NiRu (112̄0) surface (space group P3m1), film thickness 6.6 Å by HSE (remark: doubtful: it includes the strain energy of another functional's geometry) => surface energy γ 2.9 J/m²
Pt₄S₂Se₃Te₃ (space group P1) by DFT-LDA => average DOS within approximately ±0.4 eV of the Fermi level 0.332 states/eV per atom
Y₅SbBi₄ (space group I4/m) by MACE-MPA-0 (machine-learned potential) => V/N 32 Å³ per atom
SnGe2SiSe8 (space group P2), Ga substituting for Ge (site 2 of 2), 1 in 8 by MACE-MPA-0 (machine-learned potential) => ΔE_sub -0.4 eV